First-principles data

compound & system & functional & result \\
\hline
Zn-substituted wurtzite BeO (50% cation-site substitution) & σ = 0, single SQS configuration, Be$_{24}$Zn$_{24}$O$_{48}$ & r2SCAN+rVV10 & cell volume divided by the number of cation sites 18.13 Å^3; axial ratio c/a 1.604; internal parameter u averaged over the cell 0.3795 \\
charge-compensated Al/Sc co-doped polar orthorhombic HfO$_2$ (Pca2_1) with Al on 6.25% and Sc on 6.25% of cation sites and vacancies on 3.12% of O sites & zero stress, single Hf$_{28}$Al$_2$Sc$_2$O$_{62}$ SQS, homogeneous polarization switching via Pbcm, O ions crossing the cation planes & r2SCAN+rVV10 & volume per cation at the transition state 32.24 Å^3; calculated band gap (at the transition state) 3.8 eV \\